First-principles data

copper beryllium gallium selenide (CuBe2GaSe4) [I-42m, tetragonal] | r2SCAN | elastic stiffness constant C11 113 GPa | elastic stiffness constant C12 54.8 GPa | elastic stiffness constant C13 56.9 GPa | elastic stiffness constant C33 116 GPa | elastic stiffness constant C44 55.1 GPa | elastic stiffness constant C66 53.7 GPa